- InGaZnO4 (R3m) with Se on 11.1% of the Ga sites (1.4×10²¹ cm⁻³), crystal with Ga and Zn in separate layers, periodic array of neutral dopants, at the undoped r2SCAN lattice, site symmetry m, no spin-orbit coupling: HSE06 on r²SCAN geometries (remark: not checked against measurements; another form is close in energy, and other methods may prefer it) mean energy of the minority-spin Se p level in the conduction band (above the valence band edge) 5.88 eV, bottom of the minority-spin Se p level in the conduction band (above the valence band edge) 5.78 eV, top of the minority-spin Se p level in the conduction band (above the valence band edge) 5.94 eV, filling of the minority-spin Se p level in the conduction band 0.0 %, share on Se of the minority-spin Se p level in the conduction band 36 %